When tetragonal V2MnRu3 (P4/mmm) is calculated with HSE (remark: not the ground state), the electronic density of states near the Fermi level (within about 0.4 eV) is 0.306 states/eV per atom, the degree of spin polarisation around E_F is 58.46 % and the highest spin moment of any atom is 4.313 Bohr magnetons.
We ran HSE on monoclinic MnCoNi10 (C2/m) and found that its electronic density of states near the Fermi level (within about 0.4 eV) is 0.334 states/eV per atom, its degree of spin polarisation around E_F is -38.81 %, its highest spin moment of any atom is 3.962 Bohr magnetons and its mixing energy relative to MnNi5 and CoNi5 in the Cmmm structure is 22.13 meV/atom.
When orthorhombic Sr3Hf2TiPt6 (Cmmm) is calculated with GGA-PBEsol, the electronic density of states near the Fermi level (within about 0.4 eV) is 0.585 states/eV per atom, the G_H is 39.68 GPa, the aggregate Young's modulus Y (VRH) is 105.6 GPa, the highest phonon frequency at q = 0 for the cell used in the calculation is 234.7 cm-1, the mixing energy relative to SrHfPt2 and SrTiPt2 in the P4/mmm structure is 4.769 meV/atom and the Poisson's ratio (Voigt–Reuss–Hill average) is 0.331.
When monoclinic CuPb2As3 (Cc) (biaxially strained by +3% in the (010) plane, cell otherwise fixed) is calculated with HISS+SOC, the electronic density of states near the Fermi level (within about 0.4 eV) is 0.126 states/eV per atom.